Simulation summary

step in which adsorbed MoF₆ and adsorbed Si react to give adsorbed MoF₅ and adsorbed SiF on Mo(111) | optB88-vdW//rev-vdW-DF2 (remark: the same calculation in rev-vdW-DF2 missed its lab check; the path may rise further; only an estimate, as no saddle converged) | E_act vs. separately adsorbed reactants: 0.33 eV